Computed values

Calculations on Hf4AgN2S (P-6m2) with DFT-PBEsol yield a D(E) averaged from about 0.2 eV below to about 0.2 eV above EF of 0.465 states/eV per atom, a polycrystalline shear modulus in the Voigt-Reuss-Hill approximation of 86.17 GPa, a Young's modulus (Voigt–Reuss–Hill average) of 222.9 GPa, an elastic stiffness constant C11 of 293.6 GPa, an elastic stiffness constant C12 of 122.2 GPa and an elastic stiffness constant C13 of 123.5 GPa.
With rMS-RPBEl, we obtain for Ga2NAs (P3m1, No. 156) ((0001) in-plane biaxial strain of +0.5%) a D(E) averaged from about 0.2 eV below to about 0.2 eV above EF of 0.139 states/eV per atom, an E_strained − E_unstrained of 0.436 meV atom⁻¹ and an average in-plane stress (σxx + σyy)/2 (tensile > 0) of 0.680 GPa.
With DFT-PBEsol, we obtain for L12 NbRu3 (Pm-3m) (-1% uniaxial strain along [001]) a D(E) averaged from about 0.2 eV below to about 0.2 eV above EF of 1.065 states/eV per atom, a mean magnitude of the group velocity on the Fermi surface of 4.971 10⁵ m/s, an E_strained − E_unstrained of 1.299 meV atom⁻¹ and a σ (uniaxial, tension positive) of -2.716 GPa.
Calculations on Y3Rh2Ag (P4/mmm, No. 123) ((001) in-plane biaxial strain of +0.75%) with DFT-PBEsol (remark: doubtful) yield a D(E) averaged from about 0.2 eV below to about 0.2 eV above EF of 0.723 states/eV per atom and an E_strained − E_unstrained of 0.811 meV atom⁻¹.
Calculations on Lu2AsBi (R-3m, No. 166) with optB86b-vdW yield a D(E) averaged from about 0.2 eV below to about 0.2 eV above EF of 0.188 states/eV per atom and a mean magnitude of the group velocity on the Fermi surface of 6.916 10⁵ m/s.
With DFT-HSE06, we obtain for PdIn (P63/mmc) a D(E) averaged from about 0.2 eV below to about 0.2 eV above EF of 0.330 states/eV per atom.
With DFT-HSE06, we obtain for ordered Mo0.5W0.5Si2 (Cmmm, No. 65) (same cell size and shape as MoWGe4) a D(E) averaged from about 0.2 eV below to about 0.2 eV above EF of 0.055 states/eV per atom.
Calculations on Ni2B (I4/mcm, No. 140) with DFT-HSE06 yield a D(E) averaged from about 0.2 eV below to about 0.2 eV above EF of 0.373 states/eV per atom.
With MVS, we obtain for Ti4SiC2Sb (P-6m2) a D(E) averaged from about 0.2 eV below to about 0.2 eV above EF of 0.480 states/eV per atom.
Calculations on L12 Fe3Ga ((001) in-plane biaxial strain of -1%) with DFT-HSE06 yield a D(E) averaged from about 0.2 eV below to about 0.2 eV above EF of 0.368 states/eV per atom, a spin polarisation of the electronic states near the Fermi level of -32.02 %, a maximum spin magnetic moment on a single atom of 3.056 Bohr magnetons, an E_strained − E_unstrained of -14.50 meV atom⁻¹ and an average in-plane stress (σxx + σyy)/2 (tensile > 0) of 3.203 GPa. In the lab, unstrained Fe3Ga (Fm-3m) shows an ordered moment of 1.5 μB (for Fe, 298 K, site A).
With DFT-HSE06, we obtain for Y3C (R-3m, No. 166) a D(E) averaged from about 0.2 eV below to about 0.2 eV above EF of 0.842 states/eV per atom and a mean magnitude of the group velocity on the Fermi surface of 2.197 10⁵ m/s.
With vdW-DF3-opt2, we obtain for YZr2N3 (P-3m1) a D(E) averaged from about 0.2 eV below to about 0.2 eV above EF of 0.274 states/eV per atom.
With WC, we obtain for VZn2 (P6/mmm) (on the lattice of VCu2) a D(E) averaged from about 0.2 eV below to about 0.2 eV above EF of 0.949 states/eV per atom, a mean magnitude of the group velocity on the Fermi surface of 3.402 10⁵ m/s, a spin polarisation of the electronic states near the Fermi level of 25.60 % and a maximum spin magnetic moment on a single atom of 0.840 Bohr magnetons.
Calculations on Ti2Sn (P63/mmc, No. 194) (at 12 GPa) with vdW-DF3-opt2 (remark: doubtful: the average over energy may be far from the value at the Fermi level itself, and can even change the other way) yield a D(E) averaged from about 0.2 eV below to about 0.2 eV above EF of 0.523 states/eV per atom.
With WC, we obtain for MnCoRuSn (Pmmm, No. 47) a D(E) averaged from about 0.2 eV below to about 0.2 eV above EF of 0.569 states/eV per atom, a mean magnitude of the group velocity on the Fermi surface of 2.079 10⁵ m/s, a spin polarisation of the electronic states near the Fermi level of 76.93 % and a maximum spin magnetic moment on a single atom of 3.253 Bohr magnetons.
Calculations on Ir2RhZn (I-4m2, No. 119) with DFT-r2SCAN yield a D(E) averaged from about 0.2 eV below to about 0.2 eV above EF of 0.581 states/eV per atom, a mean magnitude of the group velocity on the Fermi surface of 4.385 10⁵ m/s, a polarization-averaged intraband plasma energy of 4.875 eV, a bare in-plane plasma frequency ωp,ab of 5.304 eV, an intraband plasma energy for polarisation parallel to the c axis of 3.878 eV and a (ρλ)_avg over directions of 10.90 10⁻¹⁶ Ω m².